| Crystal | Symmetry | System | Theory | Result |
|---|---|---|---|---|
| ordered Ge₁.₅Si₁.₅N₄ | Pm | +0.8% biaxial strain in the (001) plane | r²SCAN | distance from Ge to its farthest first-shell neighbor 1.852 angstrom; perpendicular strain ε⊥ along the (001) normal -0.612 % |
| perovskite magnesium metagermanate | - | -3% uniaxial strain along [001] | GGA-PBEsol | distance from Ge to its farthest first-shell neighbor 1.944 angstrom; average transverse strain 0.757 % |
| ordered Sn₀.₅Si₁.₅GeC | Pmm2 | +0.75% uniaxial strain along [010] | GGA-PBEsol | distance from Ge to its farthest first-shell neighbor 2.438 angstrom; average transverse strain -0.224 % |
| ordered Sn₀.₄Ge₀.₆Te | C2/m | +0.5% biaxial strain in the (001) plane | GGA-PBEsol | distance from Ge to its farthest first-shell neighbor 3.028 angstrom; perpendicular strain ε⊥ along the (001) normal -0.319 % |
| GeSi₂O₆ | C2 | -2% uniaxial strain along [001] | GGA-PBE | distance from Ge to its farthest first-shell neighbor 1.755 angstrom; average transverse strain 0.473 % |
| Ru2GeSi | P21 | -3% biaxial strain in the (001) plane | GGA-PBEsol | distance from Ge to its farthest first-shell neighbor 3.035 angstrom; perpendicular strain ε⊥ along the (001) normal 3.979 % |
| SnSi₅Ge₆ | Pmm2 | +0.75% uniaxial strain along [010] | GGA-PBEsol | distance from Ge to its farthest first-shell neighbor 2.618 angstrom; average transverse strain -0.168 % |
| ordered TiSi₀.₅Ge₀.₅ | Pmma | +2% biaxial strain in the (010) plane | r²SCAN | distance from Ge to its farthest first-shell neighbor 2.629 angstrom; perpendicular strain ε⊥ along the (010) normal -2.517 % |
| ordered Sn₀.₅Ge₀.₅Se₀.₇₅Te₀.₂₅ | Pm | -1.5% biaxial strain in the (001) plane | rev-vdW-DF2 | distance from Ge to its farthest first-shell neighbor 2.831 angstrom; perpendicular strain ε⊥ along the (001) normal 0.738 % |
| CoCuGe₂ | Pmn2₁ | - | GGA-PBEsol | distance from Ge to its farthest first-shell neighbor 2.838 angstrom |
| SiGe | Cm | -0.8% uniaxial strain along [010] | GGA-PBE | distance from Ge to its farthest first-shell neighbor 2.487 angstrom; average transverse strain 0.168 % |
| ordered CoGe₀.₅Si₀.₅ | P2₁ | -1.5% uniaxial strain along [100] | r²SCAN | distance from Ge to its farthest first-shell neighbor 2.822 angstrom; average transverse strain 0.467 % |
| Ge5Si11 | Pm | +1% biaxial strain in the (010) plane | r²SCAN | distance from Ge to its farthest first-shell neighbor 2.471 angstrom; perpendicular strain ε⊥ along the (010) normal -0.395 % |
| W3Ge2Si4 | Cm | +0.75% biaxial strain in the (001) plane | r²SCAN | distance from Ge to its farthest first-shell neighbor 2.703 angstrom; perpendicular strain ε⊥ along the (001) normal -0.351 % |
| ordered Ge₀.₂₅Si₀.₇₅O₂ | Pmmm | -0.5% uniaxial strain along [001] | GGA-PBEsol | distance from Ge to its farthest first-shell neighbor 1.881 angstrom; average transverse strain 0.049 % |
| MgGeO₂ | Cmc2₁ | +1.5% uniaxial strain along [010] | rev-vdW-DF2 | distance from Ge to its farthest first-shell neighbor 2.195 angstrom; average transverse strain -0.394 % |